Formula; Symmetry; Functional; Volume per atom [Å³/atom]
AsS2Sc4; Cmcm, no. 63; r2SCAN meta-GGA; 19.2